Formula & Symmetry & System & Functional & Remark & Volume [Å³/atom] \\
\hline
Y₃Ru₂Ga & P4/mmm & - & PBEsol & - & 20.0 \\
Pt₂CuAs & Fm-3m & - & LDA & - & 14.1 \\
Ta₄Pd & Fmmm & - & EAM (force field) & doubtful: it relaxed to a cell whose proportions differ from the given one's by over 8% & 17.7 \\
wurtsalt ZnZrN2 & P3m1 & +3% biaxial strain in the (0001) plane & PET-MAD-S 1.6 (machine-learned potential) & - & 12.8 \\